a free-standing (100) film of 6 cation layers cut from body-centred tetragonal (P42/mnm) ZnO (indexing cell 5.5 × 5.5 × 3.3 Å, surface cell 2×1, H2O coverage per face: 4 per 36 Å²) was studied in r2SCAN+rVV10 (remark: not checked against measurements), where its percentage change from bulk in the separation of cation layers 1 and 2 (labelled from the surface inwards, mean of upper and lower faces) equals 0.8 %, its percentage change from bulk in the separation of cation layers 2 and 3 (labelled from the surface inwards, mean of upper and lower faces) equals 0.2 % and its percentage change from bulk in the separation of cation layers 3 and 4 (labelled from the surface inwards, mean of upper and lower faces) equals 0.1 %.
the gas-phase protolysis SnHCl + H2 → SnH2 + HCl was studied in CCSD(T)//ωB97X-D3(BJ) (remark: the same calculation in ωB97M-V missed its lab check on activation energies; the saddle lies below the separated products; its basis overbinds saddles with such heavy atoms, so the barrier is probably too low), where its activation enthalpy at 298 K relative to the separated reactants on the singlet surface equals 111.2 kJ mol⁻¹.
an interstitial Ag in p-OSG (SiCOH), CH3/Si = 2/3 (+2 charge state, Fermi level at the middle of the gap, averaged over supercells using the most stable site in each) was studied in DD-PBE0 on r2SCAN geometries (remark: not checked against measurements; the glass is a bond-switching model; this method may prefer other sites), where its solution energy with a gas-phase Ag atom as reference equals 2.45 eV.
oxygen vacancy near the a-La2O3/a-HfO2 interface (0.4 Å deep in the a-La2O3 layer measured from interface 2, bonded to 1 Hf and 3 La) was studied in HSE06 (remark: one site in one model; the glass itself may hold the carrier; this method missed its lab check), where its Et − Ev (+1/0), a-La2O3 equals 3.80 eV, its thermodynamic transition level (+1/0), energy below the conduction band minimum of amorphous La2O3 equals 0.92 eV, its Et − Ev (+1/0), a-HfO2 equals 4.54 eV and its thermodynamic transition level (+1/0), energy below the conduction band minimum of amorphous HfO2 equals 1.01 eV.
An O atom (bonded to 2 Ga and 1 Zn; 2.69 Å from the defect) at interstitial H (charge -1; as H on metal; nearest metals Ga at 1.6 Å, Ga at 2.0 Å, Ga at 2.5 Å, Ga at 3.1 Å and Zn at 3.4 Å) in amorphous Ga-Zn oxide (Ga:Zn = 2:1) was studied in r2SCAN (remark: not checked against measurements; a learned potential made the glass; usually not the lowest form at this charge; without the cell's charged background, about 0.2 eV higher per unit of positive charge; with the core hole its sign may differ), where its O 1s binding energy shift without final-state effects, relative to the O average in the defect-free film equals 0.16 eV and its ΔEB(O 1s, initial state) with respect to the same site in the defect-free cell equals -0.32 eV.
The complex formed by Hf replacing Si and Hf replacing Si in low quartz (SiO2) (charge -1, spin 1/2, about C1 symmetry, nucleus: O with 1 Si at 1.59 Å and 1 Hf at 1.96 Å, 4.62 Å from the atom with the most spin) was studied in r2SCAN on HSE06 geometries, where its CQ(¹⁷O) equals -2.64 MHz and its net unpaired spin inside the atomic Voronoi polyhedron equals 0.022 electrons.
Within ωB97M-V//r2SCAN+rVV10, O2 adsorbed on the hydroxylated (1-102) surface of α-Al2O3 carrying 4.1 terminal and 4.1 bridging OH per nm² (intact molecule, surface coverage 0.82 nm^-2) (remark: not checked against measurements) is found to have an adsorption energy (negative if bound) of -0.21 eV.
Within optB86b-vdW on r2SCAN geometries, Ir diffusing by the vacancy mechanism in TaC (tantalum carbide) [Fm-3m, #225] (on the Ta sublattice, in a pair with one Ta vacancy) (remark: not checked against measurements) is found to have an Eb(solute–vacancy), with Eb > 0 for attraction of 0.38 eV.
An In atom (bonded to 5 O at 2.07 to 2.19 Å) in amorphous In-Zn oxide (In:Zn = 1:2) (defect-free, quenched sample 3) was studied in r2SCAN with semicore states (remark: such values missed their lab check, which had only other elements; a learned potential made the glass), where its C_Q(¹¹⁵In) equals 316 MHz.
Within r2SCAN, Mg diffusing by the vacancy mechanism in ZrC (zirconium carbide) [Fm-3m, #225] (on the Zr sublattice, in a pair with one Zr vacancy) is found to have a net atomic charge of Mg from Bader analysis, lowest-energy state of 1.62 e, a m_Mg, lowest-energy state of 0 μB, a relaxation volume in the lowest-energy state of -3.1 Å3 and a closest Mg-C contact in the lowest-energy structure of 2.29 angstrom.
Interstitial B in c-BN (total spin moment of 1 μB in the 0 charge state and 0 μB in the -1 charge state) was studied in DD-r2SCAN + one-dimensional multiphonon theory with HSE06 coupling (remark: such values missed their lab check badly, and real capture can be far faster), where its direct multiphonon-emission cross section for conduction-band electron capture at 300 K, q = 0 equals 4.3e-20 cm².
Within PBEsol, Sr- and Nb-codoped o-ZrO2 (Pca2₁), Sr at 6.25% and Nb at 12.5% of the cation sublattice (zero stress, single Zr26Nb4Sr2O64 SQS, single domain, axis 1 ∥ long axis, axis 3 ∥ P (fluorite reference)) (remark: not checked against measurements) is found to have a piezoelectric coefficient e33 of -1.30 C/m², a piezoelectric coefficient e31 of -2.10 C/m², a piezoelectric coefficient e32 of -2.19 C/m², a piezoelectric coefficient e15 of -0.15 C/m² and a piezoelectric coefficient e24 of 1.09 C/m².
Within r2SCAN, a Ga atom (bonded to 4 O; 3.38 Å from the defect) at interstitial H (charge +1; as a hydroxyl; nearest metals In at 2.5 Å, In at 2.6 Å, In at 2.7 Å, Ga at 2.8 Å and Ga at 2.8 Å) in amorphous InGaO_x (In/Ga = 1/1) (remark: such values missed their lab check; a learned potential made the glass; includes a lasting rearrangement of the glass; the sign means little, as η is near 1) is found to have a ⁷¹Ga QCC (C_Q) of 18.9 MHz and a quadrupolar asymmetry parameter ηQ of 0.95.
(001)-oriented polar orthorhombic HfO2 (space group Pca2_1) between short-circuited (110)-oriented vanadium electrodes (abrupt single-domain model, 8 cation planes across the film, bcc V lattice-matched to the film by strain, cubic fluorite as the polarization reference) was studied in RPBE on r2SCAN+rVV10 geometries (remark: not checked against measurements), where its electric field in the film perpendicular to the interfaces (positive in the polarisation direction) equals -1.4 MV/cm.
Pd replacing Zr in HfZrO4 (hafnium zirconium oxide) [P21, #4] (chemically ordered alloy, growth conditions giving the lowest formation energy, Δμ(Pd) = -0.08 eV, Δμ(Zr) = -9.04 eV with respect to elemental Pd and Zr) was studied in r2SCAN with HSE06 band edges (remark: not checked against measurements), where its formation energy (charge -3, Fermi level at VBM) equals 10.79 eV, its formation energy (charge -4, Fermi level at VBM) equals 14.96 eV and its formation energy (EF = Eg/2) equals 1.28 eV.
gaseous WCl6 (name: tungsten hexachloride) was studied in binary-encounter-Bethe (BEB) theory on G0W0 levels//ωB97X-D3(BJ) (remark: not checked against measurements), where its 100 eV total electron ionisation (EI) cross-section equals 24.2 Å², its 200 eV total electron ionisation (EI) cross-section equals 18.7 Å², its 500 eV total electron ionisation (EI) cross-section equals 10.7 Å² and its 1000 eV total electron ionisation (EI) cross-section equals 6.41 Å².